Pca2₁ Hf₀.₅Zr₀.₅O₂, (101) film at -1% biaxial strain, one quasi-random Hf16Zr16O64 cell, uniform polarization reversal through the tetragonal structure | r2SCAN+rVV10 (remark: this method missed its lab check; real films switch at far lower fields) | Ec (intrinsic, max. path slope, forward) 15.0 MV/cm | intrinsic coercive field from the maximum slope of the switching path, backward 15.2 MV/cm
Pca2₁ ZrO₂, (011) film at -2% biaxial strain, uniform polarization reversal through the tetragonal structure | DFT-PBEsol (remark: the same calculation in r2SCAN+rVV10 missed its lab check; real films switch at far lower fields) | Ec (intrinsic, max. path slope, forward) 9.9 MV/cm | intrinsic coercive field from the maximum slope of the switching path, backward 9.6 MV/cm
polar orthorhombic (Pca21) HfO2 with Y on 12.5% of the cation sites and compensating vacancies on 3.12% of the O sites, with the dopants clustered on neighbouring sites, stress-free, Hf28Y4O62 cell, uniform polarization reversal with oxygen crossing the cation planes, through Pbcm | DFT-PBEsol (remark: the same calculation in r2SCAN+rVV10 missed its lab check; real films switch at far lower fields) | Ec (intrinsic, max. path slope, forward) 22.8 MV/cm | intrinsic coercive field from the maximum slope of the switching path, backward 34.0 MV/cm
wurtzite-structure AlN containing 8.33 at.% magnesium and 8.33 at.% silicon relative to total cations, (0001) film at +2% biaxial strain, one quasi-random Al40Mg4Si4N48 cell, uniform polarization reversal through the layered hexagonal structure | r2SCAN+rVV10 (remark: this method missed its lab check; real films switch at far lower fields) | Ec (intrinsic, max. path slope, forward) 29.4 MV/cm | intrinsic coercive field from the maximum slope of the switching path, backward 29.7 MV/cm
polar o-Hf₀.₅Zr₀.₅O₂ with 6.25% of the cations replaced by Tb and 1.56% of the O sites left vacant as compensation, stress-free, one quasi-random Hf15Zr15Tb2O63 cell, uniform polarization reversal through the tetragonal structure | DFT-PBEsol (remark: the same calculation in r2SCAN+rVV10 missed its lab check; real films switch at far lower fields) | Ec (intrinsic, max. path slope, forward) 10.4 MV/cm | intrinsic coercive field from the maximum slope of the switching path, backward 7.9 MV/cm
polar o-Hf₀.₅Zr₀.₅O₂ with 3.12% of the cations replaced by Ba and 1.56% of the O sites left vacant as compensation, (001) film at +2% biaxial strain, one quasi-random Zr16Hf15BaO63 cell, uniform polarization reversal with the polar and spacer layers swapping roles | DFT-PBEsol (remark: the same calculation in r2SCAN+rVV10 missed its lab check; real films switch at far lower fields) | Ec (intrinsic, max. path slope, forward) 16.7 MV/cm | intrinsic coercive field from the maximum slope of the switching path, backward 17.2 MV/cm
wurtzite-structure AlN containing 8.33 at.% gallium and 8.33 at.% lanthanum relative to total cations, stress-free, one quasi-random Al40Ga4La4N48 cell, uniform polarization reversal through the layered hexagonal structure | r2SCAN+rVV10 (remark: this method missed its lab check; real films switch at far lower fields) | Ec (intrinsic, max. path slope, forward) 34.3 MV/cm | intrinsic coercive field from the maximum slope of the switching path, backward 33.5 MV/cm
cation-deficient wurtzite Zn₀.₆₇Mg₀.₃₃O with 4.17% of cation sites vacant to compensate Hf on 4.17% of cation sites, stress-free, one quasi-random Zn28Mg16Hf2O48 cell, uniform polarization reversal through the layered hexagonal structure | r2SCAN+rVV10 (remark: this method missed its lab check; real films switch at far lower fields) | Ec (intrinsic, max. path slope, forward) 4.4 MV/cm | intrinsic coercive field from the maximum slope of the switching path, backward 5.3 MV/cm
polar o-ZrO₂ with 6.25% of the cations replaced by Mg and 3.12% of the O sites left vacant as compensation, (001) film at 0% biaxial strain, one quasi-random Zr30Mg2O62 cell, uniform polarization reversal with oxygen crossing the cation planes, through Pbcm | DFT-PBEsol (remark: the same calculation in r2SCAN+rVV10 missed its lab check; the polar phase is strongly distorted; includes an atom's hop to another site; real films switch at far lower fields) | Ec (intrinsic, max. path slope, forward) 21.2 MV/cm | intrinsic coercive field from the maximum slope of the switching path, backward 12.6 MV/cm
polar o-ZrO₂ with 3.12% of the cations replaced by Be and 1.56% of the O sites left vacant as compensation, (001) film at +2% biaxial strain, one quasi-random Zr31BeO63 cell, uniform polarization reversal with oxygen crossing the cation planes, through Pbcm | DFT (LDA) (remark: the same calculation in r2SCAN+rVV10 missed its lab check; real films switch at far lower fields) | Ec (intrinsic, max. path slope, forward) 21.8 MV/cm | intrinsic coercive field from the maximum slope of the switching path, backward 11.8 MV/cm
cation-deficient wurtzite Al₀.₇₅Sc₀.₂₅N with 2.08% of cation sites vacant to compensate Si on 6.25% of cation sites, (0001) film at -3% biaxial strain, one quasi-random Al32Sc12Si3N48 cell, uniform polarization reversal through the layered hexagonal structure | DFT (LDA) (remark: the same calculation in r2SCAN+rVV10 missed its lab check; real films switch at far lower fields) | Ec (intrinsic, max. path slope, forward) 37.3 MV/cm | intrinsic coercive field from the maximum slope of the switching path, backward 37.9 MV/cm
wurtzite-structure AlN containing 4.17 at.% indium and 4.17 at.% yttrium relative to total cations, stress-free, one quasi-random Al44In2Y2N48 cell, uniform polarization reversal through the layered hexagonal structure | DFT-PBEsol (remark: the same calculation in r2SCAN+rVV10 missed its lab check; real films switch at far lower fields) | Ec (intrinsic, max. path slope, forward) 27.3 MV/cm | intrinsic coercive field from the maximum slope of the switching path, backward 26.5 MV/cm
wurtzite-structure AlN containing 4.17 at.% calcium and 4.17 at.% germanium relative to total cations, stress-free, one quasi-random Al44Ca2Ge2N48 cell, uniform polarization reversal through the layered hexagonal structure | DFT-r2SCAN (remark: the same calculation in r2SCAN+rVV10 missed its lab check; real films switch at far lower fields) | Ec (intrinsic, max. path slope, forward) 33.3 MV/cm | intrinsic coercive field from the maximum slope of the switching path, backward 33.6 MV/cm
ZrO₂ (polar orthorhombic, No. 29) doped with La on 3.12% of cation sites and Cl on 1.56% of anion sites, stress-free, one quasi-random Zr31LaO63Cl cell, uniform polarization reversal with oxygen crossing the cation planes, through Pbcm | DFT-r2SCAN (remark: the same calculation in r2SCAN+rVV10 missed its lab check; real films switch at far lower fields) | Ec (intrinsic, max. path slope, forward) 14.6 MV/cm | intrinsic coercive field from the maximum slope of the switching path, backward 13.5 MV/cm
polar o-HfO₂ with 6.25% of the cations replaced by Y and 1.56% of the O sites left vacant as compensation, (001) film at +3% biaxial strain, one quasi-random Hf30Y2O63 cell, uniform polarization reversal with oxygen crossing the cation planes, through Pbcm | DFT-PBEsol (remark: the same calculation in r2SCAN+rVV10 missed its lab check; real films switch at far lower fields) | Ec (intrinsic, max. path slope, forward) 17.2 MV/cm | intrinsic coercive field from the maximum slope of the switching path, backward 16.7 MV/cm
polar orthorhombic (Pca21) HfO₂ with Ba on 6.25% of the cation sites and Nb on 12.5% of the cation sites, stress-free, one quasi-random Hf26Nb4Ba2O64 cell, uniform polarization reversal with oxygen crossing the cation planes, through Pbcm | DFT (LDA) (remark: the same calculation in r2SCAN+rVV10 missed its lab check; real films switch at far lower fields) | Ec (intrinsic, max. path slope, forward) 15.6 MV/cm | intrinsic coercive field from the maximum slope of the switching path, backward 16.4 MV/cm
polar o-Hf₀.₅Zr₀.₅O₂ with 6.25% of the cations replaced by Mg and 3.12% of the O sites left vacant as compensation, (001) film at 0% biaxial strain, one quasi-random Hf15Zr15Mg2O62 cell, uniform polarization reversal through the tetragonal structure | DFT (LDA) (remark: the same calculation in r2SCAN+rVV10 missed its lab check; the tetragonal structure is distorted; real films switch at far lower fields) | Ec (intrinsic, max. path slope, forward) 10.3 MV/cm | intrinsic coercive field from the maximum slope of the switching path, backward 8.2 MV/cm
o-Hf₀.₅Zr₀.₅O₂ (Pca2_1) anion-doped with S on 1.56% of the anion sublattice, stress-free, one quasi-random Hf16Zr16O63S cell, uniform polarization reversal with oxygen crossing the cation planes, through Pbcm | r2SCAN+rVV10 (remark: this method missed its lab check; real films switch at far lower fields) | Ec (intrinsic, max. path slope, forward) 14.3 MV/cm | intrinsic coercive field from the maximum slope of the switching path, backward 14.1 MV/cm
polar orthorhombic (Pca21) HfO2 with Al on 12.5% of the cation sites and Mo on 6.25% of the cation sites, stress-free, one quasi-random Hf26Al4Mo2O64 cell, uniform polarization reversal with the polar and spacer layers swapping roles | DFT-PBEsol (remark: the same calculation in r2SCAN+rVV10 missed its lab check; real films switch at far lower fields) | Ec (intrinsic, max. path slope, forward) 7.1 MV/cm | intrinsic coercive field from the maximum slope of the switching path, backward 10.6 MV/cm
wurtzite-structure AlN containing 16.7 at.% zinc and 16.7 at.% titanium relative to total cations, (0001) film at -3% biaxial strain, one quasi-random Al32Zn8Ti8N48 cell, uniform polarization reversal through the layered hexagonal structure | DFT (LDA) (remark: the same calculation in r2SCAN+rVV10 missed its lab check; real films switch at far lower fields) | Ec (intrinsic, max. path slope, forward) 43.2 MV/cm | intrinsic coercive field from the maximum slope of the switching path, backward 41.5 MV/cm
polar Pca2₁ phase of HfO₂ with 6.25 cat.% Ce, (001) film at +3% biaxial strain, one quasi-random Hf30Ce2O64 cell, uniform polarization reversal with the polar and spacer layers swapping roles | DFT-r2SCAN (remark: the same calculation in r2SCAN+rVV10 missed its lab check; real films switch at far lower fields) | Ec (intrinsic, max. path slope, forward) 24.3 MV/cm | intrinsic coercive field from the maximum slope of the switching path, backward 26.6 MV/cm
polar orthorhombic (Pca21) HfO2 with La on 6.25% of the cation sites and Nb on 6.25% of the cation sites, (001) film at -2% biaxial strain, one quasi-random Hf28La2Nb2O64 cell, uniform polarization reversal through the tetragonal structure | r2SCAN+rVV10 (remark: this method missed its lab check; real films switch at far lower fields) | Ec (intrinsic, max. path slope, forward) 13.7 MV/cm | intrinsic coercive field from the maximum slope of the switching path, backward 14.8 MV/cm
wurtzite AlN with Zn on 8.33% of the cation sites and Ti on 8.33% of the cation sites, (0001) film at -2% biaxial strain, one quasi-random Al40Zn4Ti4N48 cell, uniform polarization reversal through the layered hexagonal structure | r2SCAN+rVV10 (remark: this method missed its lab check; real films switch at far lower fields) | Ec (intrinsic, max. path slope, forward) 40.6 MV/cm | intrinsic coercive field from the maximum slope of the switching path, backward 40.4 MV/cm
polar Pca2₁ phase of Hf₀.₅Zr₀.₅O₂ with 12.5 cat.% Ti, (111) film at +2% biaxial strain, one quasi-random Hf14Zr14Ti4O64 cell, uniform polarization reversal with the polar and spacer layers swapping roles | DFT-r2SCAN (remark: the same calculation in r2SCAN+rVV10 missed its lab check; real films switch at far lower fields) | Ec (intrinsic, max. path slope, forward) 5.3 MV/cm | intrinsic coercive field from the maximum slope of the switching path, backward 5.2 MV/cm
ZrO₂, polar orthorhombic Pca21 structure, O sublattice 1.56% vacant with no charge compensation, (111) film at -2% biaxial strain, Zr32O63 cell, uniform polarization reversal through the tetragonal structure | DFT-r2SCAN (remark: the same calculation in r2SCAN+rVV10 missed its lab check; real films switch at far lower fields) | Ec (intrinsic, max. path slope, forward) 7.9 MV/cm | intrinsic coercive field from the maximum slope of the switching path, backward 8.0 MV/cm
cation-deficient wurtzite Zn₀.₆₇Mg₀.₃₃O with 2.08% of cation sites vacant to compensate Ce on 2.08% of cation sites, stress-free, one quasi-random Zn30Mg16CeO48 cell, uniform polarization reversal through the layered hexagonal structure | DFT-r2SCAN (remark: the same calculation in r2SCAN+rVV10 missed its lab check; probably an upper bound; real films switch at far lower fields) | Ec (intrinsic, max. path slope, forward) 14.5 MV/cm | intrinsic coercive field from the maximum slope of the switching path, backward 12.2 MV/cm
polar orthorhombic (Pca21) ZrO2 with C on 1.56% of the anion sites and compensating vacancies on 1.56% of the O sites, stress-free, Zr32CO62 cell, uniform polarization reversal with oxygen crossing the cation planes, through Pbcm | DFT-r2SCAN (remark: the same calculation in r2SCAN+rVV10 missed its lab check; real films switch at far lower fields) | Ec (intrinsic, max. path slope, forward) 15.8 MV/cm | intrinsic coercive field from the maximum slope of the switching path, backward 15.8 MV/cm
polar o-Hf₀.₂₅Zr₀.₇₅O₂ with 6.25% of the cations replaced by Ga and 1.56% of the O sites left vacant as compensation, stress-free, one quasi-random Zr23Hf7Ga2O63 cell, uniform polarization reversal with oxygen crossing the cation planes, through Pbcm | DFT-PBEsol (remark: the same calculation in r2SCAN+rVV10 missed its lab check; real films switch at far lower fields) | Ec (intrinsic, max. path slope, forward) 15.5 MV/cm | intrinsic coercive field from the maximum slope of the switching path, backward 13.9 MV/cm
polar o-Hf₀.₂₅Zr₀.₇₅O₂ with 6.25% of the cations replaced by Gd and 1.56% of the O sites left vacant as compensation, stress-free, one quasi-random Zr23Hf7Gd2O63 cell, uniform polarization reversal with the polar and spacer layers swapping roles | DFT-r2SCAN (remark: the same calculation in r2SCAN+rVV10 missed its lab check; real films switch at far lower fields) | Ec (intrinsic, max. path slope, forward) 8.6 MV/cm | intrinsic coercive field from the maximum slope of the switching path, backward 6.2 MV/cm
ZrO₂ (polar orthorhombic, No. 29) doped with Y on 6.25% of cation sites and Cl on 3.12% of anion sites, stress-free, one quasi-random Zr30Y2O62Cl2 cell, uniform polarization reversal through the tetragonal structure | DFT-PBEsol (remark: the same calculation in r2SCAN+rVV10 missed its lab check; real films switch at far lower fields) | Ec (intrinsic, max. path slope, forward) 12.2 MV/cm | intrinsic coercive field from the maximum slope of the switching path, backward 9.4 MV/cm
polar Pca2₁ phase of ZrO₂ with 12.5 cat.% Ti, (001) film at -2% biaxial strain, one quasi-random Zr28Ti4O64 cell, uniform polarization reversal through the tetragonal structure | DFT-r2SCAN (remark: the same calculation in r2SCAN+rVV10 missed its lab check; real films switch at far lower fields) | Ec (intrinsic, max. path slope, forward) 10.6 MV/cm | intrinsic coercive field from the maximum slope of the switching path, backward 13.7 MV/cm
polar orthorhombic (Pca21) Hf0.5Zr0.5O2 with Sc on 6.25% of the cation sites and H on 3.12% of the anion sites, stress-free, one quasi-random Hf15Zr15Sc2O62H2 cell, uniform polarization reversal with oxygen crossing the cation planes, through Pbcm | DFT (LDA) (remark: the same calculation in r2SCAN+rVV10 missed its lab check; real films switch at far lower fields) | Ec (intrinsic, max. path slope, forward) 15.7 MV/cm | intrinsic coercive field from the maximum slope of the switching path, backward 15.6 MV/cm